Computed values

tetragonal bismuth ferrite | UppASD on a fit to orders in HSE06 | Néel point adopted for the spin-dynamics calculation: 386 K | highest magnon frequency at room temperature: 10.2 THz | linewidth of the highest-frequency magnons at room temperature: 1.7 THz